DFT results

HZO [Pc], substitutional lanthanum impurity at the zirconium site (La(Zr)), polar orthorhombic phase, Hf and Zr in alternate (001) planes, charge +1, spin 1, about C1 symmetry, nucleus: La with 8 O at 2.29 to 3.00 Å, part of the defect, 4.72 Å from the atom with the most spin
functional: DFT-HSE06
remark: a lower, rearranged state exists; the defect's images may have set the spin's place; the isotropic part lacks core polarization
¹³⁹La isotropic hyperfine coupling constant: 68.7 MHz
¹³⁹La dipolar hyperfine term A_dip (A∥ = A_iso + 2A_dip): 21.9 MHz

A-type lanthana, substitutional fluorine impurity at the oxygen site (F(O)), charge 0, spin 1/2, on the O site with 6 La at a mean 2.73 Å, about C3v symmetry, nucleus: La with 7 O at 2.33 to 2.75 Å, 3.86 Å from the atom with the most spin, mean of 3 alike
functional: DFT-HSE06
remark: hardly checked against measurements for such a metal; this charge is never the stable one; the defect's images may have set the spin's place; the orbital term is left out, and may be large; the isotropic part lacks core polarization
¹³⁹La isotropic hyperfine coupling constant: 15.4 MHz
¹³⁹La dipolar hyperfine term A_dip (A∥ = A_iso + 2A_dip): 0.33 MHz

monoclinic hafnia [P2_1/c], lanthanum–vacancy complex (La(Hf)–V(O)), charge 0, spin 1/2, on the O site with 3 Hf at a mean 2.08 Å, about C1 symmetry, nucleus: La with 7 O at 2.23 to 3.13 Å, part of the defect, 3.74 Å from the atom with the most spin
functional: PBEsol on HSE06 geometries
remark: hardly checked against measurements for such a metal; the isotropic part lacks core polarization
¹³⁹La isotropic hyperfine coupling constant: 379 MHz
¹³⁹La dipolar hyperfine term A_dip (A∥ = A_iso + 2A_dip): 42.9 MHz